First-principles data

| compound | space group | theory | 2p orbital population per O atom (occupied states) | occupied O 2p band centre relative to the VBM [eV] |
|---|---|---|---|---|
| Al2VO(BO3)2 | R32 | r²SCAN+U | 5.1 | -5.63 |